the Σ77 (8-23)[11-2] symmetric tilt grain boundary in bcc W was studied in RPBE (remark: the same calculation in r2SCAN missed its lab check), where its σGB (grain boundary energy) equals 2.524 J m⁻².
S atom loss from gaseous MoS2 to form MoS was studied in ωB97M-V//ωB97X-D3(BJ) (remark: not checked against measurements), where its BDE at 0 K equals 4.49 eV.
The etch step (*Ge)SiCl3 + *Ge-Cl → *Ge-*Ge + SiCl4(g), where the two that stay were already bonded before the step (SiCl4 leaving, with a neighbour's Cl; once the site has reacted with 2 HCl) on Cl-terminated Si0.5Ge0.5(100)-(2×1) with one Cl per dimer atom (at the Si that starts bonded to Cl at 2.03, Cl at 2.03, Cl at 2.04 and Ge at 2.43 Å, whose 2.43 Å bond breaks, 1.22 nm² cell) was studied in rev-vdW-DF2//r2SCAN+rVV10 (remark: not checked against measurements; includes the strain of a crowded layer; one random arrangement of the alloy), where its reaction energy (to the separated products, at the best site found) equals 0.33 eV.
Within rev-vdW-DF2, the reaction MoCp(CO)2* → MoCp(CO)* + CO* on Mo(110) (remark: this method puts whole depositions too far uphill; close to its periodic image, so may depend on the cell's size) is found to have a reaction energy for separately adsorbed reactants and products of 0.77 eV.
A Ga atom (bonded to 4 O; 3.91 Å from the defect) at an O vacancy (charge +2; the missing O was bonded to 2 In and 2 Zn; nearest metals In at 2.0 Å, In at 2.2 Å, Zn at 2.7 Å, Zn at 3.2 Å and Zn at 3.7 Å) in amorphous In-Ga-Zn oxide (In:Ga:Zn = 1:3:2) was studied in DFT-r2SCAN (remark: such values missed their lab check; a learned potential made the glass), where its ⁷¹Ga quadrupolar coupling constant C_Q equals 14.6 MHz and its ηQ equals 0.30.
Within DFT-PBEsol, the band of the Si-N stretch of NH2 bonded to Hf and Si (one mode per cell) at the reacting site after the step N-H* + HfCl4 → N-HfCl3* + HCl on Si(100)-(2×1) surface made up of H–Si–Si–NH2 dimers with all NH2 groups on one side of the row (1.2 nm² cell) (remark: not checked against measurements; the product may have lower forms) is found to have an infrared intensity per cell for polarization perpendicular to the surface of 14 km/mol.
[VO2(OH)2]⁻ + C4H6O6 = [VO2(C4H4O6)(H2O)]⁻ + H2O (aqueous) (ligand, in any protonation state: L-tartrate) was studied in ωB97M-V/SMD//B3LYP-D4 with 12 explicit outer waters (remark: not checked against measurements, and ωB97M-V/SMD's mean absolute error on binding constants is 1.8 log units), where its log Keq at 25 °C equals 4.5 and its standard free energy of reaction (ΔG°_r, 25 °C) equals -25.9 kJ/mol.
the gas-phase oxidative addition Rh(C2H4)2(acac) + SiH4 → RhH(C2H4)2(SiH3)(acac) (acac: acetylacetonate) was studied in ωB97M-V//ωB97X-D3(BJ) (remark: this method missed its lab check on transition metals' reaction enthalpies), where its 298 K reaction enthalpy equals -5.1 kJ/mol, its Gibbs free energy of reaction at 100 °C and 1 bar equals 47.0 kJ/mol, its Gibbs free energy of reaction at 200 °C and 1 bar equals 61.0 kJ/mol, its Gibbs free energy of reaction at 300 °C and 1 bar equals 74.9 kJ/mol and its Gibbs free energy of reaction at 400 °C and 1 bar equals 88.7 kJ/mol.
Within rev-vdW-DF2, the reaction Ti(N(CH3)2)3(Cp)* → Ti(CH3NCH2)(N(CH3)2)2(Cp)* + H* on Al-terminated Al3Ti(110) (remark: this method missed its lab check) is found to have a barrier height from the adsorbed reactant to the transition state of 1.22 eV and an apparent activation energy relative to the gas-phase reactant of 0.12 eV.
A Ga atom (bonded to 4 O; 3.78 Å from the defect) (the lower in shift of 2 such) at an O vacancy (charge 0; the missing O was bonded to 3 Ga; nearest metals Ga at 1.4 Å, Ga at 1.6 Å, Ga at 2.3 Å, Zn at 3.2 Å and Ga at 3.3 Å) in amorphous Ga-Zn oxide (Ga:Zn = 2:1) was studied in DFT-r2SCAN (remark: not checked against measurements; a learned potential made the glass; with the core hole its sign may differ), where its ΔEB(Ga 1s, initial state) with respect to the pristine-film Ga average equals 0.08 eV and its initial-state ΔBE(Ga 1s) vs. the same atom without the defect equals 0.06 eV.
Within scalar-relativistic Hartree-Fock, the Kr–Ta pair (neutral atoms, isolated) (lowest electronic state found, head-on collision, by centre-of-mass energy) (remark: not checked against measurements; lacks spin-orbit coupling, which matters here) is found to have a minimum internuclear distance at a collision energy of 1 eV of 2.537 angstrom, a minimum internuclear distance at a collision energy of 3 eV of 2.175 angstrom, a minimum internuclear distance at a collision energy of 10 eV of 1.833 angstrom, a minimum internuclear distance at a collision energy of 30 eV of 1.525 angstrom and a minimum internuclear distance at a collision energy of 100 eV of 1.202 angstrom.
A nearest-neighbor O_C–P_C pair in 4H-SiC (4H polytype, charge +1, on the C site with 4 Si at 1.89 Å, atom: P with 4 Si at 2.16 to 2.24 Å, part of the defect) was studied in PBEsol ΔSCF on r2SCAN geometries (remark: such values missed their lab check, which had only other elements), where its P 2p core-level binding energy shift relative to substitutional P on the Si site in charge state +1 equals -2.82 eV.
Within rev-vdW-DF2//r2SCAN+rVV10, the reaction Al* + 3 F* + Hacac(g) → Al vacancy + AlF2(acac)(g) + HF(g) at a top Al atom (originally bonded to 3 O and 3 F) on fluorinated α-Al2O3(0001) with 15.3 F/nm² (1.37 nm² cell) (remark: r2SCAN+rVV10 missed its lab check on which materials etch) is found to have an energy change of the overall reaction per etched atom of 2.97 eV.
the In(NH2)⁺ + F + 2e⁻ channel in electron ionization of gaseous InF(NH2) was studied in ωB97M-V//ωB97X-D3(BJ) (remark: not checked against measurements), where its minimum energy thermochemically required for the reaction at 0 K equals 11.03 eV.
Within r2SCAN-D4//ωB97X-D3(BJ), F atom loss from gaseous BFI2 to form BI2 (remark: not checked against measurements) is found to have a BDE at 0 K of 6.73 eV.
The reaction In(CH3)3(g) + H* → In(CH3)2* + CH4(g) (exchange with a surface group; the molecule's C atom bonds to the surface group's H atom, and the rest of the molecule stays on the surface) at a surface P atom on H-covered, 2×2-reconstructed GaP(001) surface (one H on each dimer, 1.18 nm² cell) was studied in ωB97M-V//r2SCAN+rVV10 (remark: not checked against measurements), where its E_ads before reaction (negative = bound) equals -0.99 eV, its reaction energy from separated reactants to separated products equals -1.54 eV, its pre-desorption reaction energy, from separated reactants to adsorbed products equals -1.77 eV and its desorption energy of the volatile product equals 0.23 eV.
the gas-phase reaction RuCpMe(CO)2 → RuMe(CO)2 + Cp was studied in a collision-limit estimate on ωB97M(2)//PBE0-D3(BJ) (remark: not checked against measurements; far from the other functionals), where its log10 of an upper bound on the high-pressure rate constant in s⁻¹ at 200 °C equals -30.0, its log10 of an upper bound on the high-pressure rate constant in s⁻¹ at 300 °C equals -21.0 and its log10 of an upper bound on the high-pressure rate constant in s⁻¹ at 400 °C equals -14.8.
the reaction Ir(C2H4)2(Cp)* → Ir(C2H4)2* + (Cp)* on Al/Ir-terminated IrAl(110) was studied in harmonic transition-state theory on r2SCAN+rVV10//rev-vdW-DF2 (remark: the same calculation in rev-vdW-DF2 missed its lab check on barriers; the path may rise further; a lower path, on which other bonds change too, may exist; only an estimate, as no saddle converged), where its log10(kf/s⁻¹) at 200 °C equals -2.0, its log10(kf/s⁻¹) at 300 °C equals 0.4, its log10(kf/s⁻¹) at 400 °C equals 2.1, its log10 of the reverse rate constant in s⁻¹ at 300 °C, per site at unit coverages equals -18.4 and its log10 of the reactive sticking probability at 300 °C equals -10.2.
Within optB88-vdW//r2SCAN+rVV10, octylphosphonic acid adsorbed on NH2/NH-terminated amorphous Si3N4 (4.3 NH2/nm², 4.3 NH/nm²) (2.33 nm² cell) (remark: not checked against measurements; one patch of a glass that a learned potential made; the slab has a lower form) is found to have a molecular adsorption energy, E(surface + molecule) − E(surface) − E(molecule) of -2.02 eV.
zirconium silicide (Zr3Si) [P42/n] was studied in r2SCAN+rVV10//rev-vdW-DF2, where its ΔHf(298 K), harmonic approximation equals -0.619 eV/atom.
Within DFT-HSE06, oxygen vacancy near the a-Al2O3/a-In3GaZn2O8 interface (5.4 Å into the amorphous In3GaZn2O8 from interface 1, at a site bonded to 3 In + 1 Zn) (remark: one site in one model; shallow levels aren't counted; a nearby site is lower; a lower state of another sort isn't counted; a lower structure may be missing) is found to have a stable charge state q for any EF in the a-In3GaZn2O8 gap of 2 e.
Within r2SCAN-D4//ωB97X-D3(BJ), the gas-phase dissociation HfCl4(py) → HfCl4 + pyridine (py: pyridine) (remark: not checked against measurements) is found to have a BDE at 0 K of 0.97 eV.
Within rev-vdW-DF2, the reaction Si2H6* → 2 SiH3* on Si-terminated tetragonal WSi2(112) is found to have a Si–Si distance at the transition state (breaking bond) of 2.57 angstrom, a magnitude of the TS imaginary frequency with the slab atoms held fixed of 175 cm⁻¹, a q_ads(TS), net Bader charge of 0.04 e and a ZPE difference between transition state and initial state of -0.03 eV.
the gas-phase dissociation TiCpCl2 → TiCl2 + Cp was studied in B2GP-PLYP-D3(BJ)//ωB97X-D3(BJ) (remark: not checked against measurements), where its BDE at 0 K equals 4.14 eV.
Within optB86b-vdW on r2SCAN geometries, a Si_Sc center in Al3Sc intermetallic [Pm-3m] (rich limits set by the pure elements or spontaneous vacancies, ignoring other compounds) (remark: not checked against measurements) is found to have a dissolution energy of Si from bulk Si (Al-rich) of 1.37 eV and a dissolution energy of Si from bulk Si (Sc-rich) of 3.28 eV.
the Cr–I pair (neutral atoms, isolated) (lowest electronic state found, classical scattering by the repulsive part of the potential, by centre-of-mass energy) was studied in scalar-relativistic CCSD(T) (remark: not checked against measurements; less sure, as one determinant describes the pair poorly), where its diffusion cross section at 3000 eV equals 0.780 Å².
atomic Cl adsorbed on AlN(0001), with three F for every four top Al atoms (coverage 1.00 per nm²) was studied in rev-vdW-DF2//r2SCAN+rVV10 (remark: not checked against measurements; the slab has an unscreened polarization field; a bond of the surface opens), where its adsorption energy (negative if bound) equals -1.60 eV and its adsorption energy relative to ½ Cl2 equals -0.19 eV.
A Fe_i center in alpha-Ga2O3 (charge +2, 4 unpaired electrons) was studied in DFT-PBEsol, where its on-site force constant of Fe along the softest direction equals 14.0 eV/Å², its intermediate principal value of the onsite force-constant tensor Φii of the iron atom equals 14.0 eV/Å² and its largest eigenvalue of the on-site force-constant matrix of Fe equals 16.6 eV/Å².
Within RPBE on r2SCAN geometries, a Nb_Ti center in titanium silicide (TiSi2) [Fddd] (remark: not checked against measurements) is found to have a Nb impurity formation energy, referenced to bulk Nb and bulk Ti of -0.09 eV.
the gas-phase dissociative electron attachment e⁻ + IrCp(C2Me2)(CO) → IrCp(CO)⁻ + MeC≡CMe (C2Me2: 2-butyne) was studied in ωB97M-V//ωB97X-D3(BJ) (remark: not checked against measurements), where its minimum energy thermochemically required for the reaction at 0 K equals 0.93 eV.
Si on the Al site at the coincidence interface between Al3Sc(111) and O-terminated α-quartz SiO2(0001) (one solute atom per 0.87 nm², matched at 3:4 surface cells, rotated by 30°, SiO2 strained by 1.7% and 1.7%) was studied in DFT-r2SCAN (remark: not checked against measurements; an idealized interface, with no sites tried inside the SiO2; the partner has distorted; a lower structure may exist; the conductor would break within itself first; the fracture surfaces are metastable; the bare oxygen-rich face may have a lower form), where its free surface segregation energy, bulk Al3Sc substitutional site → Al3Sc fracture surface (negative when surface-bound) equals -0.58 eV.
Within ωB97M-V//ωB97X-D3(BJ), the gas-phase dissociative ionization e⁻ + Hf(MeCp)2 → Hf(MeCp)⁺ + MeCp + 2 e⁻ (remark: not checked against measurements; a ground state's spin is unsure; spin-contaminated) is found to have a minimum energy thermochemically required for the reaction at 0 K of 10.32 eV.